Calculations on the reaction Ga(CH3)3(g) → Ga(CH3)2* + CH3* (dissociative adsorption; Ga(CH3)2 goes to the Bi atom and CH3 to the Ga atom) at two bonded surface atoms (bare Ga and bare Bi) on clean GaAs(110) (1.35 nm² cell) with transition-state theory on rev-vdW-DF2//r²SCAN+rVV10 (remark: r2SCAN+rVV10 missed its lab check on barriers; a barrierless path may exist) yield a log10 r (r in s⁻¹ per free site), from the gas phase at 1 Torr and 400 °C of 0.5, a log10 r (r in s⁻¹ per free site), from the gas phase at 1 Torr and 550 °C of 0.4 and a log10 r (r in s⁻¹ per free site), from the gas phase at 1 Torr and 700 °C of 0.4.
Calculations on the reaction (O)2Si(OEt)2* + H2O → (O)2Si(OH)(OEt)* + EtOH (co-reactant's ligand exchange; following O-H* + Si(OEt)4 → O-Si(OEt)3* + EtOH and then O-H* + O-Si(OEt)3* → (O)2Si(OEt)2* + EtOH; the grafted Si is bonded to two O of the surface) on amorphous SiO2 with a surface OH density of 4.1 nm⁻² (1.45 nm² surface cell) with transition-state theory on HSE06-D3(BJ)//r²SCAN+rVV10 with a CCSD(T) cluster correction (remark: r2SCAN+rVV10 missed its lab check on barriers; one patch of a glass that a learned potential made) yield a log10 of the barrier-crossing rate in s⁻¹ per vacant site from the gas phase at 100 °C and 1 Torr of -12.0, a log10 of the barrier-crossing rate in s⁻¹ per vacant site from the gas phase at 200 °C and 1 Torr of -9.3, a log10 of the barrier-crossing rate in s⁻¹ per vacant site from the gas phase at 300 °C and 1 Torr of -7.6, a log10 of the barrier-crossing rate in s⁻¹ per vacant site from the gas phase at 400 °C and 1 Torr of -6.4, a log10(k_f/s⁻¹) at 100 °C starting from the adsorbed pre-reaction complex of -7.5 and a log10(k_f/s⁻¹) at 200 °C starting from the adsorbed pre-reaction complex of -3.7.
Calculations on the etch step (*Ge)2(*GeI)GeI + H2O(g) → (*Ge)2(*GeI)Ge(OH) + HI(g) (H2O replacing I) on Ge(100)-2×1 with the dangling bond of every dimer atom saturated by one I (1.28 nm² supercell) with transition-state theory on rev-vdW-DF2//r²SCAN+rVV10 (remark: r2SCAN+rVV10 missed its lab check on barriers) yield a log₁₀ of the barrier-crossing rate (s⁻¹ per free site) from the gas phase at 25 °C and 1 Torr of -11.2, a log₁₀ of the barrier-crossing rate (s⁻¹ per free site) from the gas phase at 250 °C and 1 Torr of -5.7, a log₁₀ of the barrier-crossing rate (s⁻¹ per free site) from the gas phase at 600 °C and 1 Torr of -2.7, a log₁₀[k(25 °C)/s⁻¹] for reaction from the adsorbed complex of -4.6 and a log₁₀[k(250 °C)/s⁻¹] for reaction from the adsorbed complex of 2.4.
With transition-state theory on ωB97M-V//r²SCAN+rVV10, we obtain for the etch step (*C)2CH2 + H(g) → (*C)CH3 + *C• (H• breaking the C-C back bond; once the site has reacted with 1 H2) on C(100)-(2×1):H diamond, singly H-terminated dimer atoms (surface unit cell of 1.01 nm²) (remark: r2SCAN+rVV10 missed its lab check on barriers; semilocal DFT tends to lower or remove radicals' barriers) a log10 r (r in s⁻¹ per free site) from the gas phase at 1 Torr, 25 °C of -24.2, a log10 r (r in s⁻¹ per free site) from the gas phase at 1 Torr, 250 °C of -11.7 and a log10 r (r in s⁻¹ per free site) from the gas phase at 1 Torr, 600 °C of -5.0.
Calculations on the reaction SbH3(g) → SbH2* + H* (dissociative adsorption) at the two atoms of the upper terrace's last dimer (bare Si and bare Si) on otherwise H-saturated Si(001)(2×1) containing rebonded SB steps (surface cell area 4.73 nm²) with transition-state theory on HSE06-D3(BJ)//r²SCAN+rVV10 with a ωB97M-V cluster correction (remark: r2SCAN+rVV10 missed its lab check on barriers; a barrierless path may exist; a lower path may exist) yield a log10 r (r in s⁻¹ per free site), from the gas phase at 1 Torr and 400 °C of 3.4, a log10 r (r in s⁻¹ per free site), from the gas phase at 1 Torr and 600 °C of 3.2, a log10 r (r in s⁻¹ per free site), from the gas phase at 1 Torr and 800 °C of 3.2, a log10 r (r in s⁻¹ per free site), from the gas phase at 1 Torr and 1000 °C of 3.2, a lg(k/s⁻¹), adsorbed state → TS, at 400 °C of 11.3 and a lg(k/s⁻¹), adsorbed state → TS, at 600 °C of 11.6.
Calculations on the reaction GaCl3(g) → GaCl2* + Cl* (dissociative adsorption) at two atoms of one trimer (bare As and bare As) on InAs (111)B (clean, 2x2 reconstruction) (surface cell area 1.92 nm²) with transition-state theory on rev-vdW-DF2//r²SCAN+rVV10 (remark: r2SCAN+rVV10 missed its lab check on barriers) yield a log10 r (r in s⁻¹ per free site), from the gas phase at 1 Torr and 400 °C of -0.9, a log10 r (r in s⁻¹ per free site), from the gas phase at 1 Torr and 550 °C of -0.4, a log10 r (r in s⁻¹ per free site), from the gas phase at 1 Torr and 700 °C of 0.1, a lg(k/s⁻¹), adsorbed state → TS, at 400 °C of 4.1, a lg(k/s⁻¹), adsorbed state → TS, at 550 °C of 5.8 and a lg(k/s⁻¹), adsorbed state → TS, at 700 °C of 6.9.
Calculations on the reaction GaH(g) + H* → GaH2* (insertion in a surface bond) at a surface N atom on InN(000-1) surface with hydrogen adatoms (0.75 ML H coverage, 1.30 nm² surface cell) with transition-state theory on RPBE//r²SCAN+rVV10 (remark: not checked against measurements) yield a log10 r (r in s⁻¹ per free site), from the gas phase at 1 Torr and 550 °C of 1.5, a log10 r (r in s⁻¹ per free site), from the gas phase at 1 Torr and 700 °C of 1.8, a lg(k/s⁻¹), adsorbed state → TS, at 400 °C of 4.9, a lg(k/s⁻¹), adsorbed state → TS, at 550 °C of 6.4 and a lg(k/s⁻¹), adsorbed state → TS, at 700 °C of 7.4.
With transition-state theory on HSE06-D3(BJ)//r²SCAN+rVV10 with a ωB97M-V cluster correction, we obtain for the etch step (*N)2(*NH)SiCl + Cl2(g) → (*N)(*NH)SiCl2 + *NCl (Cl2 breaking the Si-N back bond (to *N)) on β-Si3N4(0001) with 6.0 NH2 and 6.0 NH per nm² (1.50 nm² cell) (remark: r2SCAN+rVV10 missed its lab check on barriers; a lower path may exist) a log₁₀ of the barrier-crossing rate (s⁻¹ per free site) from the gas phase at 25 °C and 1 Torr of -51.0, a log₁₀ of the barrier-crossing rate (s⁻¹ per free site) from the gas phase at 250 °C and 1 Torr of -28.5, a log₁₀ of the barrier-crossing rate (s⁻¹ per free site) from the gas phase at 600 °C and 1 Torr of -16.3, a log₁₀[k(25 °C)/s⁻¹] for reaction from the adsorbed complex of -48.0, a log₁₀[k(250 °C)/s⁻¹] for reaction from the adsorbed complex of -22.2 and a log₁₀[k(600 °C)/s⁻¹] for reaction from the adsorbed complex of -8.5.
With transition-state theory on rev-vdW-DF2//r²SCAN+rVV10, we obtain for the ligand transfer F* + SnCl4 → Cl* + SnFCl3, which hands Cl to the added Al atom (originally bonded to 5 F) on α-AlF3(01-12) with one added AlF3 unit (1.92 nm² cell) (remark: r2SCAN+rVV10 missed its lab check on barriers; a lower path may exist; the products lie above the transition state) a log10 r (r in s⁻¹ per free site) from the gas phase at 1 Torr, 150 °C of -6.7, a log10 r (r in s⁻¹ per free site) from the gas phase at 1 Torr, 250 °C of -5.2, a log10 r (r in s⁻¹ per free site) from the gas phase at 1 Torr, 350 °C of -4.2, a log10 of the rate coefficient in s⁻¹ for crossing the activation barrier from the adsorbed state, 150 °C of -6.6, a log10 of the rate coefficient in s⁻¹ for crossing the activation barrier from the adsorbed state, 250 °C of -2.7 and a log10 of the rate coefficient in s⁻¹ for crossing the activation barrier from the adsorbed state, 350 °C of -0.1.
With transition-state theory on r²SCAN+rVV10, we obtain for the ligand transfer F* + SnCl4 → Cl* + SnFCl3, which hands Cl to a top La atom (originally bonded to 9 F) on LaF3 (0001) (surface unit cell of 1.33 nm²) (remark: this method missed its lab check on barriers; a lower path may exist; the products lie above the transition state) a log10 r (r in s⁻¹ per free site) from the gas phase at 1 Torr, 250 °C of 2.7, a log10 r (r in s⁻¹ per free site) from the gas phase at 1 Torr, 350 °C of 2.3, a log10 of the rate coefficient in s⁻¹ for crossing the activation barrier from the adsorbed state, 150 °C of 1.0, a log10 of the rate coefficient in s⁻¹ for crossing the activation barrier from the adsorbed state, 250 °C of 3.1 and a log10 of the rate coefficient in s⁻¹ for crossing the activation barrier from the adsorbed state, 350 °C of 4.5.
Calculations on the ligand transfer F* + HCOOH → HCOO* + HF, which hands HCOO to a top Zr atom (originally bonded to 5 F and 3 O) on surface-fluorinated monoclinic ZrO2(-111) (F coverage: 18.0 atoms/nm²) (surface unit cell of 1.33 nm²) with transition-state theory on ωB97M-V//r²SCAN+rVV10 (remark: r2SCAN+rVV10 missed its lab check on barriers; the products lie above the transition state; the starting site has a lower form; the surface is metastable, as it has a lower form) yield a log10 r (r in s⁻¹ per free site) from the gas phase at 1 Torr, 250 °C of 3.5, a log10 r (r in s⁻¹ per free site) from the gas phase at 1 Torr, 350 °C of 3.0, a log10 of the rate coefficient in s⁻¹ for crossing the activation barrier from the adsorbed state, 150 °C of 2.6, a log10 of the rate coefficient in s⁻¹ for crossing the activation barrier from the adsorbed state, 250 °C of 4.4 and a log10 of the rate coefficient in s⁻¹ for crossing the activation barrier from the adsorbed state, 350 °C of 5.7.
Calculations on the reaction O-Ta(NMe2)4* + H2O → O-Ta(NMe2)3(OH)* + HNMe2 (co-reactant's ligand exchange; following O-H* + Ta(NMe2)5 → O-Ta(NMe2)4* + HNMe2; the grafted Ta is bonded to one O of the surface) on hydroxylated α-phase Al2O3(0001) at 15.3 bridging OH per nm² (1.37 nm² surface cell) with transition-state theory on rev-vdW-DF2//r²SCAN+rVV10 (remark: r2SCAN+rVV10 missed its lab check on barriers; a higher saddle may lie on the way) yield a log10 of the barrier-crossing rate in s⁻¹ per vacant site from the gas phase at 100 °C and 1 Torr of 0.6, a log10 of the barrier-crossing rate in s⁻¹ per vacant site from the gas phase at 200 °C and 1 Torr of 0.7, a log10 of the barrier-crossing rate in s⁻¹ per vacant site from the gas phase at 300 °C and 1 Torr of 0.8, a log10 of the barrier-crossing rate in s⁻¹ per vacant site from the gas phase at 400 °C and 1 Torr of 0.9, a log10(k_f/s⁻¹) at 100 °C starting from the adsorbed pre-reaction complex of 3.5 and a log10(k_f/s⁻¹) at 200 °C starting from the adsorbed pre-reaction complex of 5.2.
Calculations on the reaction NH2* + MeOH → OMe* + NH3 (surface group's replacement) on amorphous Si2N2O with 1.7 NH2, 3.4 OH and 3.4 NH per nm² (1.18 nm² surface cell) with transition-state theory on HSE06-D3(BJ)//r²SCAN+rVV10 (remark: not checked against measurements; its edge-sharing tetrahedra may be unusually reactive; one patch of a glass that a learned potential made) yield a log10 of the barrier-crossing rate in s⁻¹ per vacant site from the gas phase at 100 °C and 1 Torr of -4.4, a log10 of the barrier-crossing rate in s⁻¹ per vacant site from the gas phase at 200 °C and 1 Torr of -3.2, a log10 of the barrier-crossing rate in s⁻¹ per vacant site from the gas phase at 300 °C and 1 Torr of -2.4 and a log10 of the barrier-crossing rate in s⁻¹ per vacant site from the gas phase at 400 °C and 1 Torr of -1.9.
With transition-state theory on r²SCAN+rVV10, we obtain for the etch step (*Ge)(*Si)(*SiH)Ge(OH) + H2O(g) → (*Si)(*SiH)Ge(OH)2 + *GeH (H2O breaking the Ge-Ge back bond) on Si0.5Ge0.5(100)-(2×1), with one H on each dimer atom (at the Ge that starts bonded to O at 1.81, Si at 2.40, Si at 2.47 and Ge at 2.45 Å, whose 2.45 Å bond breaks, 1.22 nm² cell) (remark: this method missed its lab check on barriers; one random arrangement of the alloy) a log₁₀ of the barrier-crossing rate (s⁻¹ per free site) from the gas phase at 25 °C and 1 Torr of -18.4, a log₁₀ of the barrier-crossing rate (s⁻¹ per free site) from the gas phase at 250 °C and 1 Torr of -9.9, a log₁₀ of the barrier-crossing rate (s⁻¹ per free site) from the gas phase at 600 °C and 1 Torr of -5.2, a log₁₀[k(25 °C)/s⁻¹] for reaction from the adsorbed complex of -16.4, a log₁₀[k(250 °C)/s⁻¹] for reaction from the adsorbed complex of -4.7 and a log₁₀[k(600 °C)/s⁻¹] for reaction from the adsorbed complex of 1.6.
Calculations on the ligand transfer F* + SiH4 → H* + SiH3F, which hands H to a top Zn atom (originally bonded to 4 F and 1 O) on (10-10) surface of fluorinated wurtzite-type ZnO, 11.9 F atoms/nm² (surface unit cell of 1.34 nm²) with transition-state theory on ωB97M-V//r²SCAN+rVV10 (remark: r2SCAN+rVV10 missed its lab check on barriers; the surface is metastable, as it has a lower form) yield a log10 r (r in s⁻¹ per free site) from the gas phase at 1 Torr, 150 °C of -3.1, a log10 r (r in s⁻¹ per free site) from the gas phase at 1 Torr, 250 °C of -2.1, a log10 r (r in s⁻¹ per free site) from the gas phase at 1 Torr, 350 °C of -1.3, a log10 of the rate coefficient in s⁻¹ for crossing the activation barrier from the adsorbed state, 150 °C of 3.2, a log10 of the rate coefficient in s⁻¹ for crossing the activation barrier from the adsorbed state, 250 °C of 4.8 and a log10 of the rate coefficient in s⁻¹ for crossing the activation barrier from the adsorbed state, 350 °C of 5.9.
Calculations on the reaction OH* + EtOH → OEt* + H2O (surface group's replacement) on β-Ga2O3(010), hydroxylated, terminal OH 5.8 nm⁻², bridging OH 5.8 nm⁻² (surface cell area 1.37 nm²) with transition-state theory on r²SCAN+rVV10 (remark: not checked against measurements; the barrier may be largely the molecule's release from another site; the products lie above the transition state) yield a log10 r (r in s⁻¹ per free site), from the gas phase at 1 Torr and 200 °C of 4.9, a log10 r (r in s⁻¹ per free site), from the gas phase at 1 Torr and 300 °C of 4.2, a log10 r (r in s⁻¹ per free site), from the gas phase at 1 Torr and 400 °C of 3.7, a lg(k/s⁻¹), adsorbed state → TS, at 100 °C of 4.3, a lg(k/s⁻¹), adsorbed state → TS, at 200 °C of 6.1 and a lg(k/s⁻¹), adsorbed state → TS, at 300 °C of 7.3.
Calculations on the etch step *NH + HF(g) → F (on 1 Ti) + *NH-H (HF splitting its H-F bond) on TiN(111), with a full layer of NH in the places of the next N (0.93 nm² cell) with transition-state theory on RPBE//r²SCAN+rVV10 (remark: not checked against measurements; a lower path may exist; a surface atom is also pulled from its site) yield a log10 r (r in s⁻¹ per free site) from the gas phase at 1 Torr, 25 °C of -11.2, a log10 r (r in s⁻¹ per free site) from the gas phase at 1 Torr, 250 °C of -5.3 and a log10 r (r in s⁻¹ per free site) from the gas phase at 1 Torr, 600 °C of -2.2.
With transition-state theory on RPBE//r²SCAN+rVV10, we obtain for the reaction GeH4(g) → GeH3* + H* (dissociative adsorption; GeH3 goes to the In atom and H to the P atom) at the two atoms of one dimer (bare In and bare P) on clean InP(001)-2×4 with mixed dimers (2.77 nm² surface cell) (remark: r2SCAN+rVV10 missed its lab check on barriers) a log10 of the barrier-crossing rate in s⁻¹ per vacant site from the gas phase at 400 °C and 1 Torr of -3.0, a log10 of the barrier-crossing rate in s⁻¹ per vacant site from the gas phase at 550 °C and 1 Torr of -1.6 and a log10 of the barrier-crossing rate in s⁻¹ per vacant site from the gas phase at 700 °C and 1 Torr of -0.7.